First-principles data

At the HISS level, an O vacancy in the near-interface region of SiO<sub>2</sub> on polar-face GaN (5.5 Å into the amorphous SiO2 from interface 2, the N face, (000-1), of GaN against SiO2, total charge 0, reaction: Si-Si + H2 → Si-H + H-Si) (remark: one path at one site in one model; may include a change elsewhere in the stack; not checked against measurements) shows an energy of the initial state with respect to the neutral site plus free H<sub>2</sub> of -0.03 eV, an apparent reaction barrier measured from the isolated neutral site and gaseous H<sub>2</sub> of 2.13 eV and a formation energy of the final state from the neutral site and gas-phase H<sub>2</sub> of -1.46 eV.